crystal & symmetry & system & theory & remark & result \\
\hline
KLi2LuSb2 & P-3m1 & substitutional Na impurity at the Li site, 1 out of 18 & GGA-PBEsol & - & substitutional energy 0.5 eV \\
β-zinc molybdenum oxide & - & Sn$_{\mathrm{Mo}}$ center, 1 in 4 & LDA & doubtful: it includes the strain energy of another functional's geometry & substitutional energy 6.4 eV \\
BaCuSe$_3$Sn & - & thin (001)-oriented layer, about 9 Å thick (on the ordered crystal's own axes), with Te for the outermost Se & r²SCAN & - & N(E) within ~0.2 eV of E$_F$ 0.264 states/eV per atom \\
Al$_2$CoCu$_2$ & #107 & - & vdW-DF2 & doubtful: it includes the strain energy of another functional's geometry & formation energy from the elements -0.2 eV per atom \\
SeTe$_3$W$_2$ & - & two-dimensional (2D) nanosheet & r²SCAN & doubtful & CBM depth below vacuum 3.6 eV \\
CoCu$_2$Ni$_3$ & #164 & (0001)-oriented surface, 12.2 Å film & r²SCAN & - & workfunction 5.2 eV \\
Al$_2$In$_3$Sb$_5$ & #119 & (100)-oriented surface, 4.5 Å film & HSE06 & - & average distance from each atom to its closest neighbor 2.705 angstrom; film thickness (nucleus to nucleus) 3.317 angstrom; smallest interatomic separation 2.608 angstrom \\
Sr2CaCu2 & P4/mbm & Cd substituting for Ca, 1 in 6 & HSE06 & - & N(E) within ~0.4 eV of E$_F$ 0.544 states/eV per atom \\